Computed values

| formula | space group | functional | remark | electron effective mass [electron masses] |
|---|---|---|---|---|
| rhombohedral PdCoNiRhO6 | #146 | DFT-r2SCAN | doubtful: the gap is so narrow that the bands may be inverted | 1.76 |